Simulation summary

Calculations on cleavage along a (111) plane doped with Ir at Al sites in cubic Al (space group Fm-3m) (3.63 Ir atoms/nm² (1 per 4 primitive surface cells), charge-neutral supercell, cleaved between atomic layers 2.30 Å apart) with r2SCAN meta-GGA yield a rigid-body separation energy E_sep at a crack opening of 0.25 Å of 0.193 J/m^2, a rigid-body separation energy E_sep at a crack opening of 0.45 Å of 0.504 J/m^2, a rigid-body separation energy E_sep at a crack opening of 0.49 Å of 0.570 J/m^2, a rigid-body separation energy E_sep at a crack opening of 0.65 Å of 0.833 J/m^2, a rigid-body separation energy E_sep at a crack opening of 0.9 Å of 1.188 J/m^2 and a rigid-body separation energy E_sep at a crack opening of 1.4 Å of 1.648 J/m^2.

With r²SCAN+rVV10, we obtain for w-Al0.67Sc0.33N with 8.33% P on the anion sublattice (0 GPa, Al32Sc16P4N44 quasirandom supercell, single configuration) a clamped static relative permittivity perpendicular to the c axis of 10.42 and an εzz (static, z ∥ c) at constant strain of 13.91.